First-principles data

Q: What does Boltzmann equation in r²SCAN+U, with V's mass set to 24.3 give for monoclinic Mg4VO5 [C2/m] (temperature: 300, mass of: V, mass: 24.3) (remark: without scattering by spins)?
A: The r2SCAN+U Boltzmann-transport lattice thermal conductivity κ_lat at room temperature, averaged over x, y and z, with the mass of one element artificially changed is 34.40 W/m-K, the κ_L along the highest-κ_L direction with one element's mass modified (BTE, r²SCAN+U, 300 K) is 39.67 W/m-K, the lowest directional κ_L at room temperature (r2SCAN+U, phonon BTE, one element's mass altered) is 28.44 W/m-K, the ratio of highest to lowest directional lattice thermal conductivity at room temperature from the Boltzmann transport equation with r2SCAN+U and a modified atomic mass for one element is 1.39, the average isotopically pure lattice thermal conductivity at room temperature (BTE, r2SCAN+U, atomic mass of one element modified) is 37.51 W/m-K and the a-axis phonon thermal conductivity κ_ph at room temperature (Boltzmann transport, r2SCAN with Hubbard U, one element's mass artificially changed) is 34.22 W/m-K.